compound  symmetry  case  theory  remark  surface energy [J/m2]
ScZrSi  P4/nmm  (100) facet, 16.0 Å film  GGA-PBEsol  -  1.71
IrCuZnGa  I-4m2  (100) surface, 5.7 Å film  MACE-MPA-0 (machine-learned potential)  -  1.27
Fe₄Co₃  R3̄m  (0001) facet, 17.0 Å film  HSEsol  doubtful: it includes the strain energy of another functional's geometry  2.65
Sc₂Mn₂Ga₂C  C2/m  (100) facet, 8.7 Å film  GGA-PBEsol  doubtful  2.24
BaMg2AuZn  I4mm  (100) surface, 4.5 Å film  r²SCAN  -  0.69
ZrNbMn₂  Fm3̄m  (110) facet, 8.7 Å film  MS-PBEl  doubtful: it includes the strain energy of another functional's geometry  2.36
WRh₃  Pmmn  (100) facet, 8.6 Å film  SevenNet-l3i5 (machine-learned potential)  -  1.79
RhPd₄Ni₄  I4/mmm  (110) facet, 22.4 Å film  r²SCAN  -  1.74
La₄YIn₅  P4/mmm  (110) facet, 10.8 Å film  GGA-PBEsol  -  0.89
CoNi₂Sn₄  C2/m  (110) facet, 7.6 Å film  r2SCAN+rVV10  doubtful: it includes the strain energy of another functional's geometry  1.46
Nb₃CN₂  P2₁  (110) facet, 8.8 Å film  r2SCAN+D3(BJ)  -  3.41
Gd₂B₃C₂  Cmmm  (100) facet, 8.5 Å film  GGA-PBEsol  -  1.78